Calculated properties

We ran r²SCAN+U on Ca7Cu16NiO32 (P2) and found that its bulk modulus is 131 GPa.
When Hf2IrPdSnAs (R3m) is calculated with r²SCAN, the density is 11.76 g/cm³, the energy above competing phases is 43 meV/atom and the cohesive energy is 5.89 eV/atom.
When Pd5Bi2Te2 (P-6m2) is calculated with r²SCAN+rVV10, the theoretical band gap is 0.00 eV.
We ran r²SCAN on SrZnGaO (P4/nmm) and found that its density is 5.58 g/cm³, its energy above competing phases is 127 meV/atom, its cohesive energy is 3.62 eV/atom and its states at Fermi level is 0.13 per eV per atom.